First-principles data

| formula | system | method | remark | result |
|---|---|---|---|---|
| gas-phase dissociative ionization e⁻ + AlMe2(OSiMe3) → AlMe(OSiMe3)⁺ (rearranged) + CH3 + 2 e⁻ | - | CCSD(T)//ωB97X-D3(BJ) | not checked against measurements | thermochemical reaction threshold ΔE(0 K) 9.79 eV |
| Si(OEt)4 adsorbed on bare Ta(110) | intact molecule, surface coverage 0.81 nm^-2 | r²SCAN+rVV10 | at best metastable, as a reacted form is lower in r2SCAN+rVV10 | surface deformation energy 0.50 eV; deformation energy of the adsorbate 4.15 eV; interaction energy of the deformed adsorbate and surface -7.26 eV; nonlocal correlation contribution to the adsorption energy (dispersion) -1.00 eV |
| a shorted capacitor of wurtzite Al0.67Sc0.33N (0001) between Ti-ended TiN(111) electrodes | 8 cation planes thick, ordered alloy with zigzag chains of the rarer cation, rock-salt TiN strained to fit the film, single domain, with 1/3 F added for each outermost cation at its top interface, at the top electrode | RPBE on r²SCAN+rVV10 geometries | the same calculation in r2SCAN+rVV10 missed its lab check; the electrode is strained by up to 5.6%; an interface reacted; a band edge is near the Fermi level in r2SCAN+rVV10, so carriers may spill into the film; includes any change in the interface's bonding | change in electron barrier height on polarisation reversal (pointing away from the electrode minus towards it) -0.93 eV |
| free-standing (101) slab of polar orthorhombic (Pca21) HfO2 with 8 cation layers | polarization along c, fluorine substituted for oxygen 2:1 on both surfaces, 1 O replaced per surface per 36 Å² cell | HSE06 on r²SCAN+rVV10 geometries | not checked against measurements; includes the effect of the field from its faces' net charge; the bare film is only metastable; it may have no barrier to the lower form; only metastable | total-energy change per oxygen atom of the bare film replaced by 2 F, with uptake of HF and release of H2O (exothermic if negative) -3.243 eV |